Within HISS, an indium dangling bond with two P neighbours and one O neighbour plus an added F atom, near an Al2O3/InP(001) (In-terminated) interface (0.4 Å from interface 1 into the InP, whose upper (001) face is cation-terminated and abuts Al2O3) (remark: one site in one model; shallow levels aren't counted; a lower structure may be missing; the passivant also bonds to other atoms) is found to have a defect charge q stable over the whole InP bandgap of 0.00 e.